First-principles data

Within r²SCAN, Mo (space group Im-3m, No. 229) (relaxed shear on the (112) plane in the [-1-11] direction at a fixed hydrostatic pressure of −2 GPa, stress and strain measured from equilibrium at that pressure) is found to have a distance between the Mo-Mo neighbours that the load stretches most (at 15.8% shear strain) of 3.394 Å, a distance between the Mo-Mo neighbours that the load stretches most (at 17.5% shear strain) of 3.424 Å, a distance between the Mo-Mo neighbours that the load stretches most (at 19.2% shear strain) of 3.453 Å and a distance between the Mo-Mo neighbours that the load stretches most (at 21% shear strain) of 3.484 Å.